{"compound": "solid Li2(diglyme)(hfac)2(H2O)", "system": "molecular crystal, P-1, Z = 2 (primitive cell), ordered model of the disordered structure", "method": "rev-vdW-DF2", "lowest optical phonon wavenumber at Γ [cm-1]": 16}
{"compound": "solid Pd(C12H28NP2Te2)2 (C12H28NP2Te2 has SMILES CC(C)P(=[Te])(N=P([Te-])(C(C)C)C(C)C)C(C)C)", "system": "molecular crystal, space group P-1, 1 formula unit per primitive cell", "method": "rev-vdW-DF2", "lowest optical phonon wavenumber at Γ [cm-1]": 33}